DFT results

According to r2SCAN+rVV10, La2NiMnO6 [P6_3/mmc] has a maximum local magnetic moment of 3.41 μ_B, a magnetization of 0.48 T, an absolute spin polarisation at the Fermi level of 100 % and a ferromagnetic stabilization energy relative to the lowest competing magnetic order of 71 meV per magnetic atom. As measured, La2NiMnO6 (double perovskite) has an ordered moment of 3 μB (ceramic, for Mn, neutron diffraction). As measured, La2NiMnO6 (double perovskite, P21/c) has a saturation moment per atom of 0.496 μB (ceramic, low temperature).
According to HSE06, NaCd4P3 [R-3m] has a calculated smallest direct gap of 0.65 eV.